Calculated properties

r²SCAN+rVV10 gives the ligand transfer O* + CF4 → O-CF3* + F*, which hands F to a top Al atom (originally bonded to 3 O) on adsorbate-free α-Al$_{2}$O$_{3}$(0001) (1.37 nm² slab cell) a F-Al distance at the transition state (a bond that the reaction forms) of 1.70 Å, a C-O distance at the transition state (a bond that the reaction forms) of 2.64 Å, a C-F distance at the transition state (a bond that the reaction breaks) of 2.38 Å and a lower bound on the transition state's imaginary frequency of 172 cm-1.